Computed values

With r2SCAN+rVV10, we obtain for a C atom (bonded to H and 2 C; one of 9 alike) of intact adsorbed Mo(C6H6)2 on Ru(0001), with a quarter layer of O in hcp hollows (2×2) (coverage 0.99 per nm²) (remark: partly dissociated, with a bond stretched by over 18%; at best metastable, as a reacted form is lower; a bond of the surface opens) a C–H bond length of 1.08 Å, a minimum bond distance r_min(C–C) of 1.37 Å, an upper end of the C–C bond-length range of 1.42 Å and a z coordinate relative to the highest non-hydrogen atom of the slab without adsorbate of 3.4 Å.
With PBEsol, we obtain for the band of the rock of CH3 bonded to In (the higher in wavenumber of 2 such; 2 modes per cell) at the reacting site after the step Hf-O-H* + InMe3 → Hf-O-InMe2* + CH4 (earlier: HfCl4 binds at O-H and loses Cl as HCl, then H2O replaces the grafted group's Cl with OH, releasing HCl (three times)) on α-cristobalite SiO2(101) with 4.9 single silanols per nm² (1.6 nm² cell) (remark: not checked against measurements; noisy force constants; the product may have lower forms; rough, from few k-points) an infrared band strength per cell, summed over the two in-plane axes of 77 km/mol.
With HSE06, we obtain for Ca on Hf's site next to interstitial Cu in monoclinic HfO2 in P21/c (charge 0, spin 1/2, about C1 symmetry, nucleus: Ca with 7 O at 2.19 to 2.40 Å and 1 Cu at 2.52 Å, part of the defect, 2.52 Å from the atom with the most spin) (remark: the isotropic part lacks core polarization) an isotropic hyperfine coupling constant a_iso of ⁴³Ca of 1.55 MHz and an anisotropic ⁴³Ca hyperfine constant b (A∥ = a + 2b) of -0.10 MHz.
With HISS, we obtain for the Ge_Si–N_Si center in Si (silicon) (μ_tot(q = +1) = 0 μB, μ_tot(q = 0) = 1 μB) (remark: such values missed their lab check) a structural relaxation energy of the q = +1 state from the atomic positions of the q = 0 state of 0.23 eV, a HR factor, q = +1, starting at the q = 0 geometry of 15, an effective vibrational quantum ħΩ at charge +1 along the generalized coordinate Q between charge states +1 and 0 of 15 meV, a structural relaxation energy of the q = 0 state from the atomic positions of the q = +1 state of 0.63 eV, a HR factor, q = 0, starting at the q = +1 geometry of 32 and an effective vibrational quantum ħΩ at charge 0 along the generalized coordinate Q between charge states +1 and 0 of 20 meV.
Calculations on heavily doped AlP (F-43m) with 3.12% substitution of P by S ([S] = 7.6×10²⁰ cm⁻³) (periodic dopants in charge state q = 0, undoped lattice parameters from r2SCAN, w/o SOC) with TASK on r2SCAN geometries (remark: the same calculation in HSE06 missed its lab check) yield an optical effective mass m*_opt from rigidly filling the undoped host's conduction band with as many electrons of 0.405 mₑ and an unscreened plasma energy of the undoped host in the rigid-band approximation at the same electron concentration of 1.61 eV.
With HSE06, we obtain for the F_O–Sc_Zr center in monoclinic zirconium dioxide in P2₁/c (lowest formation energy configuration for each q) (remark: not checked against measurements) a relaxation volume in charge state +1 with the Fermi level at the valence band maximum of 0.5 Å^3 and a relaxation volume in charge state +1 with the Fermi level at the conduction band minimum of -0.1 Å^3.
Calculations on cleavage through a sheet of Ni on Rh sites in the (111) plane of Rh in Fm-3m (4.0 Ni per nm² or 1 per 4 primitive cells of the plane, neutral cell, cut between atomic planes 2.19 Å apart) with r2SCAN (remark: this method missed its lab check; r2SCAN probably overstates the clean faces' magnetism) yield a change in relaxed cleavage energy per nickel atom (energy of segregation from the crystal to the cleaved surface, negative means embrittlement) of -0.14 eV and a change in relaxed work of separation ΔW_sep/W_sep,0 relative to the pure crystal of -2.0 %.